First-principles data

tetragonal ZrCa₂S₂Se₂ (I4/mmm, #139) | r2SCAN | theoretical electronic band gap: 0.20 eV
tetragonal V₅BaO₈ (P4/m, #83) | HSE06 | theoretical electronic band gap: 0.00 eV
Rb3ReO4 (Imm2), +1.2% uniaxial strain along [001] | PBEsol | theoretical electronic band gap: 1.74 eV
tetragonal InZn₂Sb₂ (I4/mmm, #139), -1.2% biaxial strain in the (110) plane | r2SCAN+SOC | theoretical electronic band gap: 0.00 eV